Computed values

Compound, Symmetry, System, Method, Remark, Theoretical smallest direct gap [eV], measured
sodalite-type MgO, -, -, DFT-HSE06, -, 4.431, "MgO (rocksalt, Fm-3m): band gap = 7.5 eV (direct)"
SnTiS₂Se₂, P3m1, (0001)-plane biaxial strain: +1%, GW (G₀W₀@PBE), -, 1.272, -
Mg₂AsCl, R3m, -, HSEsol, -, 0.542, -
HfZr2SnS8, I-4, at 2 GPa, HSE06@PBE, -, 2.227, -
ordered NaTa₀.₅Nb₀.₅O₃, P4/mmm, strained +1.12% in shear between [001] and [100], HSE06@PBE, -, 3.886, -
beta-MoSi₂, P6₂22, -, revPBE, doubtful: the gap is so narrow that the bands may be crossed or inverted, 0.549, -
SnGeSi2O8, P1, -, HSE06@PBE, -, 5.036, -
cubic BaCl₂, Fm-3m, uniaxial [001] strain of +0.75%, GW (G₀W₀@PBE), -, 7.794, -
ordered Ge₀.₃₇₅Si₀.₆₂₅, R3m, -, DFT-PBE, -, 0.902, -
GaAs, -, -, HSE06@PBE, -, 1.264, band gap = 1.42 eV (300 K)
InGa₂N₃, P3m1, -, DFT-r2SCAN, -, 0.659, -
Ga₃P₂As, Imm2, -, DFT-PBEsol, -, 1.297, -